Computed values

aqueous conversion of [Ca(SO4)(H2O)7] (square antiprismatic, singlet, ligand bound by 1 sulfuryl O) to [Ca(SO4)(H2O)5] (pentagonal bipyramidal, singlet, ligand bound by 2 sulfuryl O), balanced by liquid water; ligand, in any protonation state: sulfate by r2SCAN-D4/SMD//B3LYP-D4 with no outer waters (remark: not checked against measurements) → change in standard Gibbs free energy at 25 °C -7.9 kJ/mol
aqueous conversion of [Pt(C2H6NO)(H2O)2]⁺ (square planar, singlet, ligand bound by 1 alcohol O and 1 amine N) to [Pt(C2H7NO)(OH)(H2O)]⁺ (square planar, singlet, ligand bound by 1 alcohol OH and 1 amine N, protonated at coordinated alcohol O), balanced by liquid water; ligand, in any protonation state: ethanolamine by ωB97M-V/SMD//B3LYP-D4 with 12 explicit outer waters and a learned potential's vibrations (remark: not checked against measurements; unsure by about 10 kJ/mol) → change in standard Gibbs free energy at 25 °C 9.0 kJ/mol